DFT results

Q: What does TASK give for interstitial O near the interface of orthorhombic Hf0.5Zr0.5O2(100) on amorphous SiO2 (0.8 Å into the amorphous SiO2 from interface 2, bonded to 1 O + 1 Si at charge +2, bonded to 1 Hf + 2 Si at charge -2) (remark: one site in one model; the same calculation in HSE06 missed its lab check)?
A: The CTL (+1/0) relative to the o-Hf0.5Zr0.5O2 VBM is 0.97 eV.